Calculated properties

Crystal  Symmetry  Method  Result
BaCrS2  P4/nmm  r2SCAN meta-GGA  EFG Vzz (Ba) 2.89 ×10²¹ V/m²; asymmetry parameter η of the Ba EFG tensor 0.00; unsigned quadrupole coupling constant (QCC) of Ba 16.5 MHz; max. NQR freq. (Ba) 8.26 MHz; EFG Vzz (Cr) -3.92 ×10²¹ V/m²; asymmetry parameter η of the Cr EFG tensor 0.01
Y6ScS8  Fm-3m  r2SCAN meta-GGA  interband imaginary permittivity ε″ at 3 eV 0.75; interband imaginary permittivity ε″ at 5 eV 3.4